{"formula": "Cu at the Σ5 (310)/[001] symmetric tilt GB in body-centred cubic Mo", "case": "one solute atom per 0.78 nm²", "xc": "DFT-r2SCAN", "remark": "this method missed its lab check", "segregation energy from a substitutional site in bulk Mo (negative if bound) (most stable site) [eV]": -0.54}
{"formula": "chlorine at the coincidence-lattice interface of molybdenum (110) with the titanium-terminated (111) face of TiN", "case": "one solute atom per 0.98 nm², matched at 14:13 surface cells, rotated by 0.8°, TiN strained by 0.2% and -2.7%", "xc": "DFT-r2SCAN", "remark": "not checked against measurements; an idealized interface, with no sites tried inside the TiN", "segregation energy from a substitutional site in bulk Mo (negative if bound) (most stable site) [eV]": -1.62}
{"formula": "Ti at the Mo/β-Si₃N₄ coincidence phase boundary, (110) plane of Mo against (0001) plane of β-Si₃N₄", "case": "substituting for Mo 1.0 Å from the interface plane, one solute atom per 1.05 nm², matched at 15:2 surface cells, rotated by 19.5°, Si3N4 strained by 3.6% and 1.5%", "xc": "DFT-r2SCAN", "remark": "not checked against measurements; an idealized interface, with no sites tried inside the Si3N4", "segregation energy from a substitutional site in bulk Mo (negative if bound) [eV]": -0.36}
{"formula": "interfacial P in the Mo(110)/SiO₂(0001) coincidence interface (crystalline SiO₂, α-quartz structure, O-terminated)", "case": "substituting on the most compressed Mo site, one solute atom per 1.19 nm², matched at 17:6 surface cells, rotated by 4.7°, SiO2 strained by -0.9% and -4.3%", "xc": "DFT-r2SCAN", "remark": "not checked against measurements; an idealized interface, with no sites tried inside the SiO2; the partner has distorted", "segregation energy from a substitutional site in bulk Mo (negative if bound) [eV]": -1.32}
{"formula": "Mn-segregated Mo(110)/3C-SiC(111) coincidence interface, Si-terminated", "case": "one solute atom per 0.84 nm², matched at 6:5 surface cells, rotated by 19.5°, SiC strained by 2.3% and 0.2%", "xc": "RPBE", "remark": "not checked against measurements; an idealized interface, with no sites tried inside the SiC", "segregation energy from a substitutional site in bulk Mo (negative if bound) (most stable site) [eV]": -0.31}
{"formula": "Ta segregant at the N-terminated Mo(110)/WC-type TaN(0001) coincidence interface", "case": "substituting on the most compressed Mo site, one solute atom per 1.05 nm², matched at 15:14 surface cells, rotated by 0.4°, TaN strained by 1.4% and -0.7%", "xc": "DFT-r2SCAN", "remark": "not checked against measurements; an idealized interface, with no sites tried inside the TaN", "segregation energy from a substitutional site in bulk Mo (negative if bound) [eV]": -0.45}